Al2AsSb (space group P-4m2), Mg-on-Al substitution (MgAl), atomically ordered alloy by r2SCAN+rVV10 (remark: this charge state isn't settled) => nearest-neighbour Mg–As distance, charge state 0 2.56 Å, Δr(Mg) from the lattice site, q = 0 0.17 Å